Calculated properties

Cl₅HNa₆ (No. 12)
functional: r²SCAN
volume per atom: 21 Å3/atom